{"compound": "Rb2 Sb2 Se3 Te1", "space_group": "P1", "method": "DFT (PBEsol)", "remark": "doubtful", "static dielectric constant ε0": 17}
{"compound": "Ag1 F2 H1", "space_group": "R-3m", "system": "(0001) in-plane biaxial strain of +2%", "method": "DFT (PBEsol)", "static dielectric constant ε0": 7}
{"compound": "Ge1 O4 Zr1", "space_group": "Cmmm", "method": "DFT (PBEsol)", "static dielectric constant ε0": 24}
{"compound": "Al1 Ga2 N4 Y1", "space_group": "I-4", "method": "DFT (PBEsol)", "static dielectric constant ε0": 12}
{"compound": "Ba1 Br1 O6 Rh1", "space_group": "P312", "method": "DFT (PBEsol)", "remark": "doubtful", "static dielectric constant ε0": 20}
{"compound": "K5AgO2Po", "space_group": "P4/mmm", "method": "DFT (PBEsol)", "static dielectric constant ε0": 8}
{"compound": "O2 Si1", "space_group": "P4_2/mnm", "system": "in the unit cell of GeO2", "method": "DFT (PBEsol)", "static dielectric constant ε0": 29, "measured": "unstrained O2 Si1 (amorphous, silica glass): static permittivity 3.8 (298 K)"}
{"compound": "O3 Sc1 Y1", "space_group": "R-3", "method": "DFT (PBEsol)", "static dielectric constant ε0": 16, "measured": "O3 Sc1 Y1 (amorphous): static permittivity 17 (film)"}
{"compound": "YCuSnS3", "space_group": "P21/m", "method": "DFT (PBEsol)", "static dielectric constant ε0": 32}
{"compound": "Ti2N2S", "space_group": "Cmc21", "system": "+2% uniaxial strain along [001], other dimensions held", "method": "DFT (r2SCAN)", "static dielectric constant ε0": 14}
{"compound": "Ag1 Cd1 S4 Sb1", "space_group": "I-4", "method": "DFT (PBEsol)", "remark": "doubtful", "static dielectric constant ε0": 10}
{"compound": "Cd2Be2SeTe3", "space_group": "P3m1", "method": "DFT (PBEsol)", "remark": "doubtful", "static dielectric constant ε0": 11}